Calculated properties

- elementary step Ti(NH)Cl<sub>3</sub>* → TiCl<sub>3</sub>* + NH* on TiN(100) with mixed N/Ti termination: rev-vdW-DF2 breaking Ti-N bond distance at the TS 3.22 Å, abs(ν<sub>imag</sub>) at the TS, rigid slab 23 cm⁻¹, net adsorbate charge at the transition state from Bader analysis -1.28 e, ZPVE correction to the forward barrier height -0.02 eV